Calculated properties

According to GGA-PBEsol, orthorhombic Al$_6$Ni$_9$Si$_{10}$ (space group Imm2) has an E$_{form}$ of -0.55 eV atom⁻¹.
According to r²SCAN+U, triclinic Li$_4$Mn$_9$O$_{20}$ (space group P$\bar{1}$) has an E$_{form}$ of -1.96 eV atom⁻¹.
According to r²SCAN, tetragonal Ba$_2$Cu$_4$P$_5$Ru$_2$ (space group I4/mmm) has an E$_{form}$ of -0.70 eV atom⁻¹.
According to HSE06+D3, monoclinic Bi$_4$In$_7$S$_{18}$Tl (space group Pm) has an E$_{form}$ of -0.59 eV atom⁻¹.
According to r²SCAN, monoclinic Ba$_2$CoKN$_3$ (space group P2$_1$/m) has an E$_{form}$ of -0.43 eV atom⁻¹.
According to DFT-LDA, Ni7AlP (space group Pmmm) has an E$_{form}$ of -0.43 eV atom⁻¹.
At the r²SCAN+rVV10 level, orthorhombic B$_{12}$O$_{25}$Zn$_8$ (space group Amm2) shows an E$_{form}$ of -2.30 eV atom⁻¹.
According to HSEsol, monoclinic Ag$_7$Al$_7$Te$_{32}$Tl$_2$Zn$_{16}$ (space group Cm) has an E$_{form}$ of -0.48 eV atom⁻¹.
As measured, Sc2S3 (Fddd) has a formation enthalpy of -1171.5 kJ/mol, or -2.4284 eV/atom (298 K). At the r²SCAN level, Sc2S3 (space group P-1) shows an E$_{form}$ of -2.17 eV atom⁻¹.
According to r²SCAN, tetragonal Pd$_{11}$Ta$_2$Ti$_7$ (space group P4mm) (spin polarisation off) has an E$_{form}$ of -0.53 eV atom⁻¹.
At the HSE level, monoclinic Ni$_3$O$_8$Zn$_2$ (space group C2/m) shows an E$_{form}$ of -0.96 eV atom⁻¹.
According to r²SCAN+rVV10, monoclinic KO$_4$PdV (space group C2/m) has an E$_{form}$ of -1.93 eV atom⁻¹.